DFT results

## amorphous SiO2 film surface with an areal OH density of 4.1/nm², reaction O-H* + ZrCp(NMe2)3 → O-Zr(NMe2)3* + CpH (ZrCp(NMe2)3 = (cyclopentadienyl)tris(dimethylamido)zirconium), 1.45 nm² cell
r2SCAN+rVV10 results
remark: this method missed its lab check on barriers; a lower path may exist; one patch of a glass that a learned potential made; the saddle may be that of another motion; the slab has a lower form
activation barrier relative to the adsorbed state: 1.33 eV
apparent activation energy relative to the separated reactants: -0.04 eV

## H at the Σ5 (001) twist boundary in body-centred cubic Mo, one solute atom per 0.99 nm²
DFT (r2SCAN) results
remark: only its sign was checked against measurements
Rice-Wang change in work of separation per solute atom, solute left in its as-cleaved position (negative if embrittling): -0.50 eV
segregation-induced change in ideal work of fracture per unit area, solute staying at its as-cleaved site: -0.08 J/m^2

## 10-cation-layer free-standing (11-20) slab of hexagonal wurtzite ZnO (P63mc), at +2% biaxial strain, bare
r2SCAN+rVV10 results
remark: not checked against measurements
layer-averaged bond length for cation layer 1 (layer 1 outermost, both faces averaged): 1.891 Å
layer-averaged bond length for cation layer 2 (layer 1 outermost, both faces averaged): 1.977 Å
layer-averaged bond length for cation layer 3 (layer 1 outermost, both faces averaged): 1.985 Å
layer-averaged bond length for cation layer 4 (layer 1 outermost, both faces averaged): 1.981 Å
layer-averaged bond length for cation layer 5 (layer 1 outermost, both faces averaged): 1.981 Å

## β-Ga2O3, zinc substitutional on gallium (Zn_Ga), on the 4i site with 4 O neighbours at a mean 1.85 Å
hybrid DFT (HSE06) results
remark: a lower state may be missing; the host's gap may be too narrow; not checked against measurements
(+/0) thermodynamic transition level above the valence band edge: 0.73 eV
(+/0) thermodynamic transition level below the conduction band edge: 3.50 eV
(0/−) thermodynamic transition level above the valence band edge: 0.98 eV
(0/−) thermodynamic transition level below the conduction band edge: 3.24 eV
lab value: Ga2O3 (β, C2/m): defect level above the valence band 0.79 eV (film, for Zn, deep acceptor, Zn on Ga site, Mg-Zn co-doped, optical absorption)

## Ge dangling bond back-bonded to two Ge and one O near the SiO2/Ge(001) interface, 0.6 Å into the Ge from interface 1, total charge 0, reaction: Ge• + H2O → Ge-OH + H
HSE06 + transition-state theory with a kT/h prefactor results
remark: one path at one site in one model; the bonds that change differ from those named; the released atom ends up bonded, not free; an end point may not be fully relaxed; not checked against measurements
log10 k_−1 (k_−1 in s⁻¹, reverse step, ZPE-corrected) at 125 °C: 10.6
log10 k_−1 (k_−1 in s⁻¹, reverse step, ZPE-corrected) at 400 °C: 11.8

## OH on clean Rh(111), coverage 1.01 per nm², intact
r2SCAN+rVV10 results
surface deformation energy: 0.12 eV
molecular deformation energy on adsorption: 0.01 eV
interaction energy of the deformed adsorbate and surface: -3.23 eV
nonlocal vdW term of the adsorption energy: -0.15 eV
ΔZPE of adsorption: 0.12 eV
maximum harmonic frequency of the adsorbate: 3775 cm-1

## bare Cu(111) slab, reaction [C6H6N]* + CoCp2 → C5H5* + [C6H6N]Co(C5H5) (CoCp2 = bis(cyclopentadienyl)cobalt) at a full inhibitor layer of aniline (bound by aniline → C6H6N* + ½ H2; 5.4 per nm²), less one molecule per cell,, 1.48 nm² cell, gas at 10 Pa
transition-state theory on optB88-vdW//r2SCAN+rVV10 results
remark: not checked against measurements; a lower path may exist; an inhibitor lifts off the surface, over an unknown barrier; from a constrained structure, not a true saddle; the final products' energy is unknown; with estimated vibrations
log10 of the net turnover frequency in s⁻¹ at 150 °C, neglecting competing reactions: -41.0
log10 of the net turnover frequency in s⁻¹ at 250 °C, neglecting competing reactions: -33.5
log10 of the net turnover frequency in s⁻¹ at 350 °C, neglecting competing reactions: -28.3

## c-Si, zinc–vacancy defect pair (Zn_Si–V_Si), charge -1, spin 1/2, about Cs symmetry, nucleus: Si with 3 Si at 2.36 to 2.41 Å and 1 Zn at 2.76 Å, 3.62 Å from the atom with the most spin, mean of 2 alike
r2SCAN on HSE06 geometries results
remark: rough, as it's sensitive to the k-mesh; the isotropic part lacks core polarization
Si-29 contact hyperfine constant: -68.7 MHz
axial spin-dipolar term b of the ²⁹Si A-tensor (A∥ = a_iso + 2b): -5.40 MHz